Calculated properties

crystal, system, method, remark, result
H-terminated Si0.5Ge0.5(100)-(2×1) (one H per dimer atom), "Mo atom (in ClMoO2; bonded to 2 O and Cl, and to Si of the surface) of the adsorbed product of the step Si-H* + MoO2Cl2 → Si-MoO2Cl* + HCl, adsorbate coverage of 0.82 per nm²", HSE06 ΔSCF on r2SCAN+rVV10 geometries, "its lab check passed, but had no case like this; one random arrangement of the alloy; its calibration, in a metal, may not carry over; the product may have lower forms; less sure, as electrons probably drifted into a level that the hole pulls down; less sure for a transition metal in a compound", "core-level Mo 3d5/2 binding energy (from the vacuum level of the adsorbate-free surface, calibrated to one measured line) 235.82 eV"
gaseous tetrakis(dimethylamido)molybdenum (Mo(NMe2)4), "Mo atom (bonded to 4 N), isolated molecule", RPBE ΔSCF on r2SCAN+rVV10 geometries, "its lab check passed, but lacked some of these elements; its calibration, in a metal, may not carry over; less sure for a transition metal in a compound", "core-level Mo 3d5/2 binding energy (from the vacuum level, calibrated to one measured line) 233.32 eV"
pristine Mo(110), "surface Mo atom (bonded to 10 Mo, and to Sn of the adsorbate; level with the adsorbate-free surface's top heavy atom) beside reacted Sn(NMe2)4 (split into C4H12N2Sn (on Mo) and 2 × C2H6N (on Mo)), adsorbate coverage of 0.89 per nm²", r2SCAN ΔSCF on r2SCAN+rVV10 geometries, "its lab check passed, but had no case like this; other products may be lower", "core-level Mo 3d5/2 binding energy (from the Fermi level, calibrated to one measured line) 227.60 eV; core-level Mo 3d5/2 binding-energy shift (relative to the substrate's own line) -0.29 eV; initial-state part of the Mo 3d5/2 shift (relative to the substrate's own line) -0.24 eV; final-state (screening) part of the Mo 3d5/2 shift (relative to the substrate's own line) -0.05 eV"
"hydroxylated β-Ga2O3(010), with 5.8 terminal OH and 5.8 bridging OH per nm²", "Mo atom (in ClMoO2; bonded to 2 O and Cl, and to 3 O of the surface) of the adsorbed product of the step O-H* + MoO2Cl2 → O-MoO2Cl* + HCl, coverage 0.73 per nm²", r2SCAN ΔSCF on r2SCAN+rVV10 geometries, "its lab check passed, but had no case like this; its calibration, in a metal, may not carry over; the product may have lower forms; less sure, as electrons probably drifted into a level that the hole pulls down; functionals disagree widely; less sure for a transition metal in a compound", "core-level Mo 3d5/2 binding energy (from the vacuum level of the adsorbate-free surface, calibrated to one measured line) 237.85 eV"
pristine Ru(0001), "Mo atom (bonded to 6 F, and to Ru of the surface) of intact adsorbed MoF6, adsorbate coverage of 0.99 per nm²", r2SCAN ΔSCF on r2SCAN+rVV10 geometries, "its lab check passed, but had no case like this; its calibration, in a metal, may not carry over; at best metastable, as a reacted form is lower; less sure for a transition metal in a compound", "core-level Mo 3d5/2 binding energy (from the Fermi level, calibrated to one measured line) 230.41 eV"
pristine Pt(111), "Mo atom (in C5MoO5; bonded to 5 C, and to 2 Pt of the surface) of the adsorbed product of the step Mo(CO)6 → Mo(CO)5* + CO*, adsorbate coverage of 0.94 per nm²", RPBE ΔSCF on r2SCAN+rVV10 geometries, "its lab check passed, but had no case like this; the program warned about the relaxation's electronic state; its calibration, in a metal, may not carry over; the product may have lower forms; less sure for a transition metal in a compound", "core-level Mo 3d5/2 binding energy (from the Fermi level, calibrated to one measured line) 227.68 eV"
pristine Cu(111), "Mo atom (bonded to 6 F) of intact adsorbed MoF6, adsorbate coverage of 1.14 per nm²", RPBE ΔSCF on r2SCAN+rVV10 geometries, "its lab check passed, but had no case like this; its calibration, in a metal, may not carry over; about the mean of a spin-split line; less sure for a transition metal in a compound", "core-level Mo 3d5/2 binding energy (from the Fermi level, calibrated to one measured line) 229.83 eV"
bare CoSi2(111) slab whose topmost trilayer is Si–Co–Si, "Mo atom (bonded to 2 O and 2 Cl, and to 3 Co and 2 Si of the surface) of intact adsorbed MoO2Cl2, adsorbate coverage of 0.91 per nm²", PBEsol ΔSCF on r2SCAN+rVV10 geometries, "its lab check passed, but had no case like this; partly dissociated, with a bond stretched by over 18%; its calibration, in a metal, may not carry over; less sure for a transition metal in a compound", "core-level Mo 3d5/2 binding energy (from the Fermi level, calibrated to one measured line) 228.47 eV"